DFT results

We ran r2SCAN+D3(BJ) on a C substitutional on N (site 4 of 4) in ordered Al0.25Ga0.75N (space group P3m1) (1 in every 16 substituted) and found that its ΔE_sub is 3.71 eV.